First-principles data

- Zr$_{6}$ON$_{2}$(11$\bar{2}$1) slab (space group #162), slab: large: RPBE H adsorption energy (RPBE) -1.20 eV
- Ti$_{3}$Nb$_{13}$(011) slab (space group #38): r²SCAN E$_{surf}$ 2.13 J/m^2
- Be35FeSe36 (space group P1): r²SCAN highest magnetic moment on any atom 3.26 μ_B, J$_{s}$ 0.00 T, energy of the lowest non-ferromagnetic order relative to the ferromagnetic state -1 meV per magnetic atom
- Na$_{2}$MgGeO$_{4}$(101) slab (space group #82): r²SCAN (remark: may be polar) E$_{surf}$ 1.05 J/m^2
- LaRuGa$_{2}$ (space group #62): r2SCAN+rVV10 magnetic moment per atom 0.00 μ_B/atom
- In2Se2S (space group R3m): r²SCAN density 5.11 g/cc, signed distance to the hull of all other phases (positive above) 4 meV atom⁻¹, crystal binding energy relative to isolated atoms 3.27 eV/atom
- Sr2Zr7O16 (space group R-3): r2SCANh V/N 12.7 Å³ per atom
- AgZnGaTe$_{3}$ (space group #20): a calculation of effective masses (r2SCAN on HSE06's structure, without spin-orbit coupling) depth of the highest opposite-spin valence state below the valence band maximum 0.00 eV